When a C atom (in C4H9AlO; bonded to 3 H and C; one of 2 alike) of the adsorbed product of the step O-AlMe(OiPr)* + H → O-AlMe(OCMe2)* + H2 (earlier: AlMe2(OiPr) monomer binds at O-H and loses Me as CH4) on SiO<sub>2</sub>(101) (α-cristobalite, single SiOH: 4.9 nm⁻²) (adsorbate coverage of 0.61 per nm²) is calculated with r2SCAN ΔSCF on r2SCAN+rVV10 geometries (remark: not checked against measurements; the product may have lower forms), the C 1s XPS chemical shift vs. C bonded to 3 H and one C in gaseous Me2Al(OiPr) is -0.33 eV, the initial-state part of the C 1s shift (relative to C bonded to 3 H and C in gaseous AlMe2(OiPr)) is 0.34 eV and the final-state (screening) part of the C 1s shift (relative to C bonded to 3 H and C in gaseous AlMe2(OiPr)) is -0.67 eV.

When a C atom (in C6H18N3Sn; bonded to 3 H and N; C-N 1.41 Å) of reacted Sn(NMe2)4 (split into C6H18N3Sn (on Ru) and C2H6N (on Ru)) on Ru(0001), with a quarter layer of O in hcp hollows (2×2) (coverage 0.99 per nm²) is calculated with PBEsol ΔSCF on r2SCAN+rVV10 geometries (remark: not checked against measurements; other products may be lower), the C 1s BE shift vs. C bonded to 3 H and N in Sn(NMe2)4(g) (WF of adsorbate-free surface added) is -0.65 eV.

When a C atom (bonded to H and 2 C; one of 5 alike) of intact adsorbed aniline on amorphous Al<sub>2</sub>O<sub>3</sub> surface with OH at an areal density of 7.2 nm⁻² (adsorbate coverage of 0.90 per nm²) is calculated with PBEsol ΔSCF on r2SCAN+rVV10 geometries (remark: not checked against measurements; one small patch, and a learned potential made the glass; the surface is metastable, as it has a lower form), the core-level C 1s binding-energy shift (relative to C bonded to H and 2 C in gaseous aniline, 1.39 and 1.40 Å from its heavy neighbours) is 0.25 eV.

When a C atom (in C5H9O2; bonded to H and 2 C) of reacted acetylacetone (enol) (turned into C5H9O2 (with H from the slab, on Si)) on Si(111), with one H on each top Si atom (coverage 0.87 per nm²) is calculated with PBEsol ΔSCF on r2SCAN+rVV10 geometries (remark: not checked against measurements; other products may be lower), the C 1s BE shift (ref. C bound to H and 2 C in Hacac vapor) is -1.64 eV.

We ran PBEsol ΔSCF on r2SCAN+rVV10 geometries on a C atom (in C2H5S; bonded to 3 H and C) of reacted EtSH (split into C2H5S (on Si) and H (on Si)) on clean NiSi(010) surface (indexed in Pnma with b as the shortest axis) (adsorbate coverage of 0.89 per nm²) (remark: not checked against measurements; the thin slab distorts; the surface is metastable, as it has a lower form; other products may be lower) and found that its core-level C 1s binding-energy shift (relative to C bonded to 3 H and C in gaseous EtSH, after adding the adsorbate-free surface's work function) is -1.07 eV.

When a C atom (bonded to 3 H and Al; one of 2 alike) of intact adsorbed AlMe2(OiPr) on NH<sub>2</sub>-terminated AlN(0001) with NH<sub>3</sub> replacing NH<sub>2</sub> on one in four of the top Al atoms (adsorbate coverage of 1.00 per nm²) is calculated with PBEsol ΔSCF on r2SCAN+rVV10 geometries (remark: not checked against measurements; the slab has an unscreened polarization field), the C 1s BE shift from the gas-phase DMAI value for C with bonds to 3 H and Al is -2.40 eV.

When a C atom (in C2H5N; bonded to 3 H and N) of the adsorbed product of the step NMe2* → MeN=CH2* + H* (earlier: NMe2 is adsorbed alone) on bare Mo(110) (coverage 0.89 per nm²) is calculated with RPBE ΔSCF on r2SCAN+rVV10 geometries (remark: not checked against measurements; the product may have lower forms), the core-level C 1s binding-energy shift (relative to C bonded to 3 H and N in gaseous HNMe2, after adding the adsorbate-free surface's work function) is -1.48 eV.

When a C atom (bonded to 3 C at 1.63 to 1.64 Å and 1 Cl at 1.79 Å; bonded to the added Cl; 0.9 Å into the 4H-SiC from the interface at the Si face (0001) of 4H-SiC) at a C dangling bond (backed by three C, a C on a Si site of the top layer) with added Cl (charge 0; at the interface at the Si face (0001) of 4H-SiC) in a stack of atomistic model 4 of SiO<sub>2</sub> on the basal planes of 4H-SiC is calculated with r2SCAN ΔSCF on HSE06 geometries (remark: atoms' shifts narrowly missed their lab check; one small model of the interface), the ΔBE (C 1s, same atom, with defect minus without) is 1.31 eV.